Simulation summary

| formula | space group | case | functional | result |
|---|---|---|---|---|
| Cu<sub>2</sub>O<sub>3</sub>Sr | Cmmm, No. 65 | C<sub>O</sub> (6-fold site), 16.7% C | OFR2 | near-Fermi-level density of states (DOS, window half-width ≈ 0.4 eV) 0.487 states/eV per atom |
| Co<sub>4</sub>Ge<sub>2</sub>HfSi<sub>2</sub>Ta<sub>2</sub> | Immm, No. 71 | - | N12 | near-Fermi-level density of states (DOS, window half-width ≈ 0.4 eV) 0.571 states/eV per atom |
| Nb<sub>3</sub>Se<sub>4</sub>Te<sub>2</sub> | P1, No. 1 | - | r2SCAN+D3(BJ)-ATM | near-Fermi-level density of states (DOS, window half-width ≈ 0.4 eV) 0.730 states/eV per atom; energy relative to the composition-weighted average of NbSe<sub>2</sub> and NbTe<sub>2</sub> in their R3m forms 7.501 meV per atom |
| A15 AuTa<sub>3</sub> | - | Nb<sub>Au</sub>, 25% Nb | HSE06 | near-Fermi-level density of states (DOS, window half-width ≈ 0.4 eV) 0.597 states/eV per atom |
| IrRuPt8Ni2Si8 | Pm | - | vdW-DF3-opt1 | near-Fermi-level density of states (DOS, window half-width ≈ 0.4 eV) 0.417 states/eV per atom |
| CuO<sub>4</sub>Zn<sub>3</sub> | Pm-3m, No. 221 | - | vdW-DF-C09 | near-Fermi-level density of states (DOS, window half-width ≈ 0.4 eV) 0.181 states/eV per atom; VRH shear modulus G 76.70 GPa; Hill Young's modulus E<sub>H</sub> 204.2 GPa; highest Γ-point phonon frequency of the simulation cell 496.4 1/cm; polycrystalline Poisson's ratio ν (Hill average) 0.331; longitudinal wave speed c<sub>L</sub> in a polycrystal 6.553 km/s |
| RhS<sub>2</sub>Sb<sub>3</sub>Se<sub>6</sub> | C2/m, No. 12 | - | HSE06+D3(BJ) | near-Fermi-level density of states (DOS, window half-width ≈ 0.4 eV) 0.306 states/eV per atom |
| LaYRu4 | F-43m | Pt substituting for Ru, 1 in 16 | HSE12s | near-Fermi-level density of states (DOS, window half-width ≈ 0.4 eV) 0.637 states/eV per atom |